Calculated properties

a Si dangling bond (backed by three O) with added SH near the interface of SiO2 on Si0.75Ge0.25(110) strained to Si (4.3 Å into the amorphous SiO2 from interface 2) was studied in DFT (r2SCAN) (remark: one site in one model; shallow levels aren't counted; a lower structure may be missing), where its stable charge across the gap of Si0.75Ge0.25 equals 0.00 e.